{"formula": "NbB2", "sg": "No. 191", "case": "Ge diffusing by the vacancy mechanism, on the Nb sublattice, in a pair with one Nb vacancy", "xc": "r2SCAN", "Q_B(Ge, TS) from Bader charge analysis [e]": 0.48, "μ(Ge) at the transition state [μ_B]": 0, "relaxation volume at the saddle point [Å3]": 3.9, "shortest Ge–B separation in the transition-state geometry [angstrom]": 2.19, "shortest Ge–Nb separation in the transition-state geometry [angstrom]": 2.47}
{"formula": "V2N", "sg": "No. 162", "case": "Ge diffusing by the vacancy mechanism, substituting for V, as a complex with a vacant V site", "xc": "r2SCAN", "Q_B(Ge, TS) from Bader charge analysis [e]": -0.03, "μ(Ge) at the transition state [μ_B]": 0.03, "relaxation volume at the saddle point [Å3]": 4.1, "shortest Ge–N separation in the transition-state geometry [angstrom]": 1.97, "shortest Ge–V separation in the transition-state geometry [angstrom]": 2.45}